Calculated properties

At the DFT (r2SCAN) level, an H atom (neighbours Ga at 1.73 Å (which has 2 O), Zn at 1.78 Å (4 O), Zn at 2.24 Å (4 O); nearest O at 2.66 and 2.67 Å) at an O vacancy holding one H (charge 0; as H on metal; the missing O was bonded to 1 Ga and 2 Zn; nearest metals Zn at 1.6 Å, Zn at 1.8 Å, Ga at 2.2 Å, Zn at 3.3 Å and Ga at 3.3 Å) in a-InGaZnO₄ at a low density of 5.53 g/cm³ (remark: a learned potential made the glass; this form is never the stable one in HSE06) shows a net s spin on the atom (in its PAW sphere) of 0.027 electrons.